Computed values

RPBE on rescaled r²SCAN geometries predicts that the Mg_Cu–F_Cu defect pair in Cu (Fm$\bar{3}$m) (supercell with 108 lattice sites) (remark: not checked against measurements; only an order of magnitude, with no vibrational entropy) has a common logarithm of the equilibrium pair formation constant at 100 °C (pairs over the product of unbound solutes, each normalised per host atom, at infinite dilution) of 9.3 and a common logarithm of the equilibrium pair formation constant at 400 °C (pairs over the product of unbound solutes, each normalised per host atom, at infinite dilution) of 5.0.
rev-vdW-DF2 predicts that the bond scission of adsorbed NH$_2$NH that gives NH$_2$N* and H* on nickel (111) has a TS N···H distance (bond cleavage) of 1.25 angstrom, a magnitude of the imaginary vibrational wavenumber at the saddle point, slab kept rigid of 777 cm^-1, a net atomic Bader charges summed over the adsorbate in the transition state of -0.38 e and a ZPE correction to E$_a$,fwd of -0.24 eV.
r²SCAN+rVV10 predicts that Pca2₁ HfO$_2$ with 6.25% Y on cation sites, compensated by vacancies on 1.56% of O sites ((111) thin film under -1% epitaxial strain, equal biaxial, one Hf$_{30}$Y$_2$O$_{63}$ SQS supercell, single-domain, Cartesian 1 along the longest lattice vector of the polar cell, 3 along +P with fluorite as the zero of polarization) (remark: not checked against measurements) has a C$_{11}$ of 412 GPa, a C$_{22}$ of 406 GPa, a C$_{33}$ of 400 GPa, a C$_{23}$ of 137 GPa, a C$_{13}$ of 132 GPa and a C$_{12}$ of 168 GPa.
DFT-r2SCAN gives zb-Al$_{0.75}$Sc$_{0.25}$N:Ga with Ga on 33.3% of cation sites (zero stress, one Al$_{20}$Ga$_{16}$Sc$_{12}$N$_{48}$ special quasirandom structure (SQS)) (remark: not checked against measurements) an energy above the wurtzite phase of 77.1 meV per formula unit.
transition-state theory on HSE06-D3(BJ)//r²SCAN+rVV10 gives the etch step (*Si)2(*SiH)Si(OH) + HCl(g) → (*Si)2(*SiH)SiCl + H2O(g) (HCl replacing OH) on OH/H-terminated Si(100)-(2×1), one OH and one H per dimer, with the OH groups all on one side of the row (lateral cell area of 1.18 nm²) (remark: r2SCAN+rVV10 missed its lab check on barriers) a common logarithm of the reaction frequency per free site in s⁻¹ at 25 °C, gas supplied at 1 Torr of -1.2, a common logarithm of the reaction frequency per free site in s⁻¹ at 250 °C, gas supplied at 1 Torr of 0.2, a common logarithm of the reaction frequency per free site in s⁻¹ at 600 °C, gas supplied at 1 Torr of 1.0, a log10 of the surface reaction rate constant in s⁻¹ at 25 °C, from the adsorbed state of 0.9, a log10 of the surface reaction rate constant in s⁻¹ at 250 °C, from the adsorbed state of 5.8 and a log10 of the surface reaction rate constant in s⁻¹ at 600 °C, from the adsorbed state of 8.4.
r²SCAN ΔSCF on r²SCAN+rVV10 geometries predicts that a C atom (bonded to O and 2 C; one of 2 alike) of gaseous (hexafluoroacetylacetonato)(vinyltrimethylsilane)copper (Cu(hfac)(vtms)) (single molecule in vacuum) (remark: its lab check passed, but lacked some of these elements) has a C 1s XPS binding energy on the vacuum scale with single-line experimental calibration of 293.28 eV, a C 1s XPS peak shift in binding energy, referenced to C with 4 bonded H neighbours in CH$_4$ vapour of 2.44 eV, a C 1s initial-state shift vs. C bound to 4 H in CH$_4$(g) of 4.01 eV and a final-state contribution to the C 1s core-level shift relative to C bonded to 4 H in gas-phase CH$_4$ of -1.57 eV.
HSE06 (relaxed in HSE06) + transition-state theory with r²SCAN prefactors gives interstitial H in amorphous In-Ga-Zn-O with an In:Ga:Zn atomic ratio of 3:1:1 (remark: a learned potential made the glass; the activation energy is too high, to judge by measurements) a standard deviation over samples of the activation energy of the defect's diffusivity at charge +1, 100 to 400 °C of 0.13 eV.
RPBE//rev-vdW-DF2 predicts that the reaction Ti(N(CH3)2)Cp(NH)* → Ti(N(CH3)2)CpN* + H* on N/Ti-terminated TiN(100) has an activation energy (E$_a$) relative to the adsorbed reactant state of 1.61 eV.